{"formula": "c-In2O3", "case": "(Be_In + Vac_In) complex, in the lowest form on its migration path", "xc": "GGA-PBEsol", "remark": "the pair may not be bound; a rival form or path lies close; not checked against measurements", "lowest principal value of the force dipole tensor at defect charge q = -4, Fermi level at the top of the valence band (positive when it dilates the crystal) [eV]": 0.3, "elastic dipole P_mid (intermediate eigenvalue, positive for outward expansion of the crystal), charge -4, EF = VBM [eV]": 4.2, "largest principal value of the elastic dipole tensor in charge state -4 with the Fermi level at the VBM (positive for lattice expansion) [eV]": 7.5}
{"formula": "intermediate formed when ZrF4 undergoes gas-phase ligand exchange with AlH3 to yield ZrHF3 and AlH2F", "case": "singlet, with both the old and the new bonds", "xc": "ωB97M-V//ωB97X-D3(BJ)", "remark": "not checked against measurements", "enthalpy at 298 K with respect to the infinitely separated reactants [kJ/mol]": -108.3}
{"formula": "diamond(100)-(2×1), with one H on each dimer atom", "case": "surface C atom (bonded to 4 C; 1.6 Å below the surface's top heavy atom; one of 8 alike)", "xc": "r²SCAN+rVV10", "shortest C-C bond distance [Å]": 1.56, "longest C-C bond distance [Å]": 1.58}
{"formula": "cubic BN", "case": "O_i, neutral", "xc": "r²SCAN + T-matrix and Boltzmann transport", "remark": "this method missed its lab check", "critical defect concentration for a 10% drop in κL at 300 K [per cm³]": 6.8e+18, "critical defect concentration for a 50% drop in κL at 300 K [per cm³]": 1.1e+20}
{"formula": "amorphous InGaZnO4", "case": "O atom (neighbours Zn at 1.89 Å (which has 5 O), Zn at 1.95 Å (3 O), In at 2.05 Å (6 O); 2.84 Å from the defect) at an O vacancy holding two H (charge 0; as two H on metals; the missing O was bonded to 3 In and 1 Zn; nearest metals In at 2.1 Å, In at 2.3 Å, Zn at 2.3 Å, In at 2.4 Å and Zn at 2.9 Å)", "xc": "r2SCAN meta-GGA", "remark": "not checked against measurements; a learned potential made the glass; includes a lasting rearrangement of the glass; with the core hole its sign may differ", "O 1s BE shift (initial state only) vs. mean O BE of the defect-free film [eV]": -0.39, "initial-state ΔBE(O 1s) vs. the same atom without the defect [eV]": -0.50}
{"formula": "gaseous SiH2(NH2)", "case": "name: amidodihydridosilicon", "xc": "r²SCAN-D4//ωB97X-D3(BJ)", "remark": "not checked against measurements", "vertical ionization energy [eV]": 7.69, "adiabatic ionization energy [eV]": 6.85, "vertical EA [eV]": 0.08, "EA_ad [eV]": 0.80, "VDE of the anion [eV]": 1.53}
{"formula": "tetragonal (P42/nmc) phase of HfO2 with cation-site Y on 6.25% of cation sites and anion-site F on 3.12% of anion sites", "case": "stress-free, one quasi-random Hf30Y2O62F2 cell", "xc": "GGA-PBEsol", "remark": "the same calculation in r2SCAN+rVV10 missed its lab check; the tetragonal cell is distorted, and is tetragonal only on average; the cell is held, and may deform if free", "mean static relative permittivity at constant strain": 33.5, "lowest principal low-frequency permittivity at constant strain, electronic plus ionic": 21.0, "intermediate principal static dielectric constant (strain-clamped)": 36.0, "highest principal static relative permittivity at constant strain": 43.6}
{"formula": "InGaZnO4:Ge (R3m, 25% substitution on the Zn site, [Ge] = 3.1×10²¹ cm⁻³)", "case": "crystal with Ga and Zn in separate layers, periodic array of neutral dopants, at the undoped r2SCAN lattice, no spin-orbit coupling", "xc": "TASK on r²SCAN geometries", "remark": "the same calculation in HSE06 missed its lab check", "shift of the absorption onset to higher energy on filling the rigid bands of the undoped host with as many electrons [eV]": 2.625, "Drude effective mass of the dopant-free host with as many conduction electrons, modelled with rigid bands [m_0]": 0.783, "unscreened plasma energy Ep for an equal density of conduction electrons in the frozen band structure of the undoped crystal [eV]": 3.29}
{"formula": "amorphous 1:4:1 indium-gallium-zinc oxide", "case": "In atom (neighbours O at 2.05, 2.05, 2.16, 2.19, 2.20 and 2.56 Å; nearest metal Ga at 3.02 Å; 4.53 Å from the defect) at an O vacancy (charge +1; the missing O was bonded to 2 Ga; nearest metals Ga at 1.9 Å, Ga at 2.4 Å, Zn at 2.7 Å, Ga at 2.9 Å and Zn at 3.0 Å)", "xc": "r2SCAN meta-GGA", "remark": "a learned potential made the glass; this form is never the stable one in HSE06", "site-projected s spin magnetisation (PAW sphere) [electrons]": 0.004, "p-electron spin moment of the atom within its PAW sphere [electrons]": 0.000, "d-projected spin population within the atomic PAW sphere [electrons]": 0.001}
{"formula": "EI fragmentation Rh(C2H4)2 + e⁻ → [C2H4]⁺ + Rh(C2H4) + 2e⁻ (gas phase)", "xc": "ωB97M-V//ωB97X-D3(BJ)", "remark": "not checked against measurements", "thermochemical threshold at 0 K [eV]": 11.61}
{"formula": "LiPt", "sg": "P-6m2", "case": "r2SCAN structure", "xc": "HSE06 hybrid DFT", "ballistic conductance per unit area across the (0001) plane [×10¹⁵ S/m²]": 0.256, "ballistic conductance per unit area across the (10-10) plane [×10¹⁵ S/m²]": 0.907, "ballistic conductance per unit area across the (11-20) plane [×10¹⁵ S/m²]": 0.955, "ballistic conductance per unit area across the (10-11) plane [×10¹⁵ S/m²]": 0.813}
{"formula": "Cu2O(100) with a bridging OH density of 5.6 nm⁻², as a model of the native oxide on Cu", "case": "reaction O-H* + MoCl5 → O-MoCl4* + HCl at a full inhibitor layer of ethanol (bound by EtOH + OH* → C2H5O* + H2O; 5.6 per nm²), less one molecule per cell,, 1.43 nm² cell", "xc": "rev-vdW-DF2//r²SCAN+rVV10", "remark": "not checked against measurements; an unconfirmed saddle", "saddle-point energy relative to the isolated reactants [eV]": -0.33, "surface reaction barrier starting from the adsorbed state [eV]": 0.77, "shift of the transition-state energy by the inhibitor, inhibited less uninhibited surface, each at its best site [eV]": 1.16}